[r2SCAN] cubic BaF2 (Fm-3m): modulus of elasticity in shear = 26 GPa, Young's modulus = 67 GPa [lab value: shear modulus 25.1 GPa (frankdicksonite, 298 K), Young's modulus 65.6 GPa (295 K, Hill average of single-crystal elastic constants)]
[r²SCAN+U fit to orders] VO (#63), transition: Néel: Curie-Weiss temperature from energy mapping = -2462 K, magnon bandwidth W from a fit to the energies of magnetic configurations = 315 meV, spin-wave speed c from a spin model fitted to the energies of magnetic orderings = 79.9 km/s